First-principles data

Within DFT (r2SCAN), NaLi2Rh3O6 [C2/m] is found to have an alloy formation enthalpy from the R-3m parent compounds NaRhO<sub>2</sub> and LiRhO<sub>2</sub> of 14.74 meV atom⁻¹.